Calculated properties

Q: What does PBEsol give for the (10-10) facet of trigonal manganese nickel selenide (MnNiSe<sub>2</sub>) (P-3m1, No. 164) (6.3 Å slab)?
A: The work function is 5.0 eV.

Q: What does r2SCAN give for the (110) facet of tetragonal V<sub>2</sub>CoPd intermetallic (P4/mmm, No. 123) (7.4 Å slab)?
A: The work function is 4.3 eV.

Q: What does optPBE-vdW give for the (110) facet of cubic HfRhCuAl intermetallic (F-43m, No. 216) (8.8 Å slab)?
A: The work function is 4.2 eV.

Task: estimate the BEEF-vdW result for the (001) facet of orthorhombic CoPd<sub>2</sub> intermetallic (Immm, No. 71) (16.2 Å slab).
Answer: work function 4.8 eV

Q: What does r2SCAN give for the (001) surface of MnB (Cmcm) (4.4 Å film)?
A: The work function is 4.6 eV.

Task: estimate the PBEsol result for the (001) facet of orthorhombic Ta<sub>5</sub>WMo<sub>6</sub> intermetallic (Immm, No. 71) (13.5 Å slab).
Answer: work function 4.7 eV

Task: estimate the r2SCAN+D3(BJ) result for the (100) facet of monoclinic Hf<sub>2</sub>Ti<sub>4</sub>In<sub>3</sub> intermetallic (C2/m, No. 12) (13.8 Å slab).
Answer: work function 3.9 eV

Task: estimate the MS-B86bl result for the (001) facet of orthorhombic TaW<sub>3</sub>Mo<sub>8</sub> intermetallic (Immm, No. 71) (4.7 Å slab).
Answer: work function 3.7 eV

Q: What does HSE06 give for the (110) facet of orthorhombic calcium silver copper nitride (Ca<sub>4</sub>AgCuN<sub>2</sub>) (Amm2, No. 38) (7.1 Å slab)?
A: The work function is 3.4 eV.

Q: What does r2SCAN give for tetragonal RuGeSi(001) surface (P4/nmm, No. 129) (16.1 Å slab)?
A: The work function is 4.8 eV.

Q: What does LDA give for the (110) facet of tetragonal Pd<sub>4</sub>NiIn<sub>5</sub> intermetallic (P4/mmm, No. 123) (4.5 Å slab)?
A: The work function is 4.7 eV.

Q: What does PBEsol give for the (110) surface of CdS (P42/mnm) (7.5 Å film)?
A: The work function is 4.9 eV.
Experimentally, CdS (P63mc) has a work function of 4.7 eV.

Q: What does r2SCAN+rVV10 give for the (10-10) surface of HfCoAl (P-62m) (17.7 Å film)?
A: The work function is 4.1 eV.

Task: estimate the HSE06 result for a thin (100)-oriented layer of PdYBC (~9 Å thick, indexed on the ordered crystal's axes).
Answer: work function 3.5 eV

Q: What does r2SCAN+SOC give for the (110) facet of tetragonal AgCu<sub>2</sub>Zn<sub>3</sub> intermetallic (P4/mmm, No. 123) (8.0 Å slab)?
A: The work function is 4.6 eV.

Task: estimate the PBEsol result for the (11-20) facet of rhombohedral hafnium gallium carbide (Hf<sub>2</sub>GaC) (R-3m, No. 166) (8.1 Å slab).
Answer: work function 3.4 eV

Task: estimate the PBEsol result for the (0001) facet of hexagonal MnFe<sub>3</sub> intermetallic (P6<sub>3</sub>/mmc, No. 194) (5.8 Å slab) (remark: doubtful).
Answer: work function 5.2 eV

Q: What does PBEsol give for the (110) surface of ScW (P4/nmm) (9.1 Å film)?
A: The work function is 3.9 eV.

Task: estimate the r2SCAN result for the (10-10) facet of trigonal Nb<sub>2</sub>Ru intermetallic (P-3m1, No. 164) (7.8 Å slab).
Answer: work function 3.9 eV

Task: estimate the r2SCAN result for the (11-20) facet of trigonal magnesium boride (Mg<sub>2</sub>B) (P-3m1, No. 164) (6.3 Å slab).
Answer: work function 3.7 eV

Task: estimate the LDA result for the (100) facet of monoclinic Pd<sub>8</sub>AgZn<sub>2</sub> intermetallic (C2/m, No. 12) (19.6 Å slab).
Answer: work function 4.8 eV

Q: What does vdW-DF2 give for the (110) surface of MgIrRhAl (F-43m) (10.7 Å film)?
A: The work function is 4.7 eV.

Q: What does r2SCAN+D3(BJ)-ATM give for the (100) facet of monoclinic hafnium titanium molybdenum nitride (HfTi<sub>4</sub>MoN<sub>6</sub>) (C2/m, No. 12) (4.5 Å slab)?
A: The work function is 3.5 eV.

Q: What does BLYP give for rhombohedral Nb<sub>2</sub>CSb(11-20) surface (R-3m, No. 166) (6.5 Å slab)?
A: The work function is 3.5 eV.

Task: estimate the r2SCAN result for the (10-10) surface of In3PAs2 (P-3m1) (10.2 Å film).
Answer: work function 4.6 eV

Task: estimate the r2SCAN result for the (001) facet of orthorhombic chromium carbide (Cr<sub>3</sub>C) (Pnma, No. 62) (8.9 Å slab).
Answer: work function 4.6 eV

Task: estimate the r2SCAN+rVV10 result for the (101) facet of tetragonal SrCa<sub>5</sub>Zn<sub>4</sub> intermetallic (P4/mmm, No. 123) (10.8 Å slab).
Answer: work function 3.2 eV

Q: What does r2SCAN+SOC give for the (100) facet of orthorhombic ZrCuGa intermetallic (Pnma, No. 62) (6.5 Å slab)?
A: The work function is 4.6 eV.

Task: estimate the mBEEF result for the (110) facet of tetragonal Ta<sub>8</sub>Nb intermetallic (I4/mmm, No. 139) (13.9 Å slab).
Answer: work function 4.8 eV

Q: What does r2SCAN give for the (10-10) facet of hexagonal TiCu<sub>2</sub> intermetallic (P6<sub>3</sub>/mmc, No. 194) (12.5 Å slab)?
A: The work function is 3.9 eV.

Task: estimate the HSE06 result for the (100) facet of monoclinic Ru<sub>2</sub>Ir<sub>3</sub>Co<sub>2</sub> intermetallic (C2/m, No. 12) (4.3 Å slab) (remark: doubtful: the run may have ended in a false, metastable or unconverged electronic or spin state).
Answer: work function 4.5 eV

Q: What does HSE06 give for a thin (110)-oriented layer of Ti<sub>3</sub>TaNb intermetallic (film thickness ~10 Å, plane indexed on the ordered lattice, Hf replacing the outermost Nb atoms)?
A: The work function is 3.4 eV.